{"compound": "C10H8ClN", "space_group": "Pca21", "method": "r²SCAN+rVV10", "conduction-band density-of-states effective mass [m_e]": 6.6, "effective conduction band density of states (300 K) [cm⁻³]": 4.2e+20, "energy separation to the next conduction band [eV]": 0.00, "hole effective mass mp* [m_e]": 6.6, "valence band DOS mass [m_e]": 10, "300 K effective density of valence-band states NV [cm⁻³]": 8.2e+20}
{"compound": "KBaHgAs", "space_group": "F-43m", "method": "r²SCAN+rVV10", "conduction-band density-of-states effective mass [m_e]": 1.2, "effective conduction band density of states (300 K) [cm⁻³]": 3.2e+19, "energy separation to the next conduction band [eV]": 1.30, "hole effective mass mp* [m_e]": 0.45, "valence band DOS mass [m_e]": 2.1, "300 K effective density of valence-band states NV [cm⁻³]": 7.8e+19}
{"compound": "C12H14Cl2", "space_group": "P21/c", "method": "r²SCAN+rVV10", "conduction-band density-of-states effective mass [m_e]": 1.5, "effective conduction band density of states (300 K) [cm⁻³]": 4.5e+19, "energy separation to the next conduction band [eV]": 0.30, "hole effective mass mp* [m_e]": 5.4, "valence band DOS mass [m_e]": 7.4, "300 K effective density of valence-band states NV [cm⁻³]": 5e+20}
{"compound": "Rb6OSI2", "space_group": "Fm-3m", "method": "r²SCAN+rVV10", "conduction-band density-of-states effective mass [m_e]": 0.35, "effective conduction band density of states (300 K) [cm⁻³]": 5.1e+18, "energy separation to the next conduction band [eV]": 1.15, "hole effective mass mp* [m_e]": 1.4, "valence band DOS mass [m_e]": 4.9, "300 K effective density of valence-band states NV [cm⁻³]": 2.7e+20}